Calculated properties

Calculations on the band of the bend of SiH bonded to three Si (4 modes per cell) at the reacting site after the step SiH3Cl(g) → SiH3* + Cl* (at two bonded surface atoms (bare Si and bare Si)) on otherwise H-terminated Si(110) (1.3 nm² cell) with PBEsol (remark: not checked against measurements; the product may have lower forms; rough, from few k-points) yield an in-plane IR intensity per cell (x + y) of 1000 km/mol.